crystal	symmetry	theory	result	observed
epsilon-indium sulfide	-	DFT (r2SCAN)	calculated density 4.85 g/cm^3; E_hull (compound itself excluded from the hull) 21 meV/atom; cohesive energy (E_coh) 3.48 eV/atom	In2S3 (I41/amd): cohesive energy = 3.45 eV per atom (heats of formation); In2S3 (β, I41/amd): density = 4.613 g/cm³ (single crystal)
triclinic CoNi7Si8	No. 2	DFT (r2SCAN)	calculated density 6.08 g/cm^3; E_hull (compound itself excluded from the hull) 2 meV/atom; cohesive energy (E_coh) 5.14 eV/atom; DOS at E_F 0.24 per eV per atom	-